First-principles data

Ti2FeIn (No. 123) | r2SCAN | number of 5p electrons per indium atom in filled states: 2.6 | centre of gravity of the occupied In 5p states with respect to the Fermi energy: -3.17 eV